Computed values

r²SCAN+rVV10 predicts that a single Si adatom on Si(100)-(2×1), with one H on each dimer atom (remark: the adatom is metastable, as it's lower once it enters or rearranges the surface; it has partly or wholly broken a bond of the surface) has a d(ad–H), shortest, most stable site of 1.49 Å, a vertical adatom height in the most favourable adsorption site, referenced to the clean surface's outermost atom of -0.64 Å and an absolute value of the Hirshfeld-projected spin moment on the adatom, most stable site of 0.00 Bohr magnetons.